Computed values

Compound & Symmetry & Case & Functional & Remark & Energy relative to the P4/mmm order [meV/atom] \\
\hline
tetragonal Ti$_4$FeCo$_3$ & I4/mmm, tetragonal & 42% unlike-species pairs, I4/mmm ordering & r²SCAN & doubtful: it includes the strain energy of another functional's geometry & -3.879 \\
orthorhombic AgGa$_6$Sn & Amm2, orthorhombic & - & BEEF-vdW & doubtful: it includes the strain energy of another functional's geometry & 0.874 \\
tetragonal Pd$_2$AgCu$_3$ & I4/mmm, tetragonal & 67% unlike-species pairs, I4/mmm ordering & OFR2 & doubtful: it includes the strain energy of another functional's geometry & -6.949 \\
tetragonal NbRu$_4$Al$_3$ & I4/mmm, tetragonal & - & vdW-DF & doubtful: it includes the strain energy of another functional's geometry & 19.33 \\
tetragonal LaAg$_2$AlPb & I4mm, tetragonal & 50% unlike-species pairs, I4mm ordering & PET-MAD-S 1.6 (machine-learned potential) & - & -11.39 \\
tetragonal FrCsPtH$_2$ & I4mm, tetragonal & - & r²SCAN & - & -0.168 \\
tetragonal Cu$_9$In$_2$Ge & I4/mmm, tetragonal & 56% unlike-species pairs, I4/mmm ordering & PET-OMat-S (machine-learned potential) & - & 4.853 \\
rhombohedral ordered ScAs$_{0.5}$Sb$_{0.5}$ & R-3m, rhombohedral & - & LDA & doubtful: it includes the strain energy of another functional's geometry & -52.17 \\
cubic InZrN$_2$ & Fd-3m, cubic & - & MS-B86bl & doubtful: it includes the strain energy of another functional's geometry & 57.06 \\
tetragonal Ni$_9$AlSn$_2$ & I4/mmm, tetragonal & 56% unlike-species pairs, I4/mmm ordering & r²SCAN & doubtful: the cells may be in different spin or electronic states, so their differences needn't come from the stated change & -0.005 \\
HfZr2Zn3 & I4/mmm & I4/mmm order with 67% unlike pairs & optPBE-vdW & doubtful: it includes the strain energy of another functional's geometry & 0.850 \\
tetragonal Zr$_3$RuZn$_2$ & I4/mmm, tetragonal & 67% unlike-species pairs, I4/mmm ordering & HSE06 & doubtful: it includes the strain energy of another functional's geometry & 56.50 \\
tetragonal ordered Hf$_{0.75}$Zr$_{0.25}$Fe & I4/mmm, tetragonal & 50% unlike-species pairs, I4/mmm ordering & r2SCAN-L & doubtful: it includes the strain energy of another functional's geometry & 0.394 \\
tetragonal Fe$_2$Pd$_9$Bi & I4/mmm, tetragonal & 56% unlike-species pairs, I4/mmm ordering & SevenNet-l3i5 (machine-learned potential) & - & 3.181 \\
tetragonal ordered PbS$_{0.25}$Se$_{0.25}$Te$_{0.5}$ & P4mm, tetragonal & - & GFN1-xTB (tight binding) & - & -43.63 \\
tetragonal ordered Ba$_{0.75}$Ca$_{0.25}$S & I4/mmm, tetragonal & - & PBEsol & - & -4.000 \\
orthorhombic Mn$_3$Co$_4$Ga & Cmmm, orthorhombic & - & MACE-MPA-0 (machine-learned potential) & - & 16.03 \\
tetragonal Sc$_3$RhCo$_2$ & I4/mmm, tetragonal & 67% unlike-species pairs, I4/mmm ordering & rMS-RPBEl & doubtful: it includes the strain energy of another functional's geometry & -10.71 \\
rhombohedral CaSnS$_2$ & R-3m, rhombohedral & - & LDA & doubtful: it includes the strain energy of another functional's geometry & 49.37 \\
orthorhombic MoTlOF$_2$ & Imma, orthorhombic & C2/m configuration & TM & doubtful: it includes the strain energy of another functional's geometry & -36.84 \\